Simulation summary

Compound & Symmetry & System & Theory & Remark & Result \\
\hline
ordered Sn$_{0.25}$Ge$_{0.75}$ & P3m1 & - & PBE & - & near-Fermi-level density of states (DOS, window half-width ≈ 0.2 eV) 0.086 states/eV per atom \\
EuTe (europium(II) telluride) & Fm-3m & (001)-oriented surface, 6.4 Å slab & LDA & doubtful & near-Fermi-level density of states (DOS, window half-width ≈ 0.2 eV) 0.512 states/eV per atom; degree of spin polarisation around E$_F$ 90.65 % \\
CrNbSe$_4$ & Pmn2$_1$ & nanosheet, 2L & WC & - & near-Fermi-level density of states (DOS, window half-width ≈ 0.2 eV) 0.422 states/eV per atom; degree of spin polarisation around E$_F$ 9.37 %; largest local magnetic moment (spin contribution) 2.353 μB \\
LiIr & P-6m2 & - & PBEsol & - & near-Fermi-level density of states (DOS, window half-width ≈ 0.2 eV) 0.634 states/eV per atom \\
BaTl$_2$ & P6$_3$/mmc & - & PBEsol & doubtful & near-Fermi-level density of states (DOS, window half-width ≈ 0.2 eV) 0.181 states/eV per atom \\
PdZnAl & F-43m & (110)-oriented surface, 6.2 Å slab & PBEsol & - & near-Fermi-level density of states (DOS, window half-width ≈ 0.2 eV) 0.363 states/eV per atom \\
In (indium metal) & - & (110)-oriented film, ≈10 Å thick, In → Au substitution at the outermost In sites & PBE & - & near-Fermi-level density of states (DOS, window half-width ≈ 0.2 eV) 0.333 states/eV per atom \\
rock-salt HfN & Fm-3m & - & PBE & - & near-Fermi-level density of states (DOS, window half-width ≈ 0.2 eV) 0.301 states/eV per atom; mean Fermi speed 10.93 10⁵ m/s \\
Ru$_2$CoNi & Pmmm & (110)-oriented surface, 8.4 Å slab & PBEsol & - & near-Fermi-level density of states (DOS, window half-width ≈ 0.2 eV) 1.382 states/eV per atom; degree of spin polarisation around E$_F$ -7.26 %; largest local magnetic moment (spin contribution) 1.198 μB \\
NaLiTi$_2$O$_4$ & C2/m & - & LDA & - & near-Fermi-level density of states (DOS, window half-width ≈ 0.2 eV) 0.441 states/eV per atom \\
ordered ZrSi$_{0.5}$Ge$_{0.5}$ & Pmn2$_1$ & (100)-oriented surface, 5.7 Å slab & PBEsol & - & near-Fermi-level density of states (DOS, window half-width ≈ 0.2 eV) 0.412 states/eV per atom \\
AuCuIn$_2$ & P-3m1 & (10-10)-oriented surface, 7.3 Å slab & PBEsol & doubtful & near-Fermi-level density of states (DOS, window half-width ≈ 0.2 eV) 0.530 states/eV per atom \\
NiZnS$_4$ & P2$_1$/c & (010)-oriented surface, 5.7 Å slab & r2SCAN & - & near-Fermi-level density of states (DOS, window half-width ≈ 0.2 eV) 0.597 states/eV per atom \\
ordered Zr$_{0.5}$Ti$_{0.5}$Si & - & (100)-oriented film, slab thickness of about 8 Å, indexed in the ordered cell, Ti atoms nearest the surface replaced with Ni & WC & - & near-Fermi-level density of states (DOS, window half-width ≈ 0.2 eV) 0.545 states/eV per atom \\
hcp ruthenium metal & P6$_3$/mmc & (0001)-oriented surface, 12.7 Å slab & PBE & - & near-Fermi-level density of states (DOS, window half-width ≈ 0.2 eV) 1.043 states/eV per atom \\
NbSe2 & P63/mmc & sheet, 1 layer & r2SCAN+rVV10 & - & near-Fermi-level density of states (DOS, window half-width ≈ 0.2 eV) 0.886 states/eV per atom \\